DFT results

Q: What does r²SCAN+rVV10 give for the reaction O-[C3H9Si]* + TiBr4 → O-TiBr3* + [C3H9Si]Br at a full inhibitor layer of (dimethylamino)trimethylsilane (bound by SiMe3(NMe2) + H* → SiC3H9* + C2H7N; 2.8 per nm²) on amorphous SiO₂ surface with an OH density of 4.1 nm⁻² (simulation cell cross-section 1.45 nm²) (remark: one patch of a glass that a learned potential made; the slab has a lower form)?
A: The reacting Si-Br distance at the transition state is 2.85 Å, the reacting Ti-O distance at the transition state is 1.99 Å, the reacting Si-O distance at the transition state is 2.43 Å and the reacting Ti-Br distance at the transition state is 2.51 Å.